HSE06 + SOC run on AlAs0.375P0.125Sb0.5/GaSb0.5625As0.4375, coherently strained to (110)-oriented InP finished: CBM of the second layer relative to the first layer = -0.251 eV, VBM of the first layer relative to the second layer = -0.587 eV, theoretical band gap E_g of the first layer = 1.533 eV, theoretical band gap E_g of the second layer = 0.695 eV
r2SCAN+rVV10 with HSE06 band edges run on TiSe2/single-layer BiOI contact (remark: this method failed a lab check: a barrier's change between two contacts, against spectra) finished: φ_Bp = 1.422 eV
r2SCAN+rVV10 run on Ia-3 Dy2O3(110)/Pm-3m LaAlO3(110) junction finished: work of separation W_sep = 1.68 J/m2, shortest distance across the interface = 2.19 Å, dipole potential step across the interface = -1.10 eV
r2SCAN+rVV10 run on Pm-3m LiTl(110)/R3m GeTe(11-20) junction finished: shortest distance across the interface = 2.70 Å, dipole potential step across the interface = -0.90 eV
HSE06 + SOC run on Al0.125In0.875Sb/InSb, coherently strained to (001)-oriented InSb finished: CBM of the second layer relative to the first layer = -0.134 eV, VBM of the first layer relative to the second layer = -0.023 eV, theoretical band gap E_g of the first layer = 0.234 eV, theoretical band gap E_g of the second layer = 0.077 eV
r2SCAN+rVV10 run on I-42d CuAlS2(101)/I4/mmm Ba4As2O(101) junction finished: work of separation W_sep = 1.36 J/m2, shortest distance across the interface = 1.71 Å, dipole potential step across the interface = 2.43 eV
r2SCAN+rVV10 run on Fm-3m PbS(100)/P4/nmm BaHfN2(001) junction finished: work of separation W_sep = 1.01 J/m2, shortest distance across the interface = 2.93 Å, dipole potential step across the interface = 2.63 eV
r2SCAN+rVV10 run on P6_3/mcm Ti5Si3(10-10)/C2/c BiVO4(010) junction finished: shortest distance across the interface = 1.95 Å, dipole potential step across the interface = -1.41 eV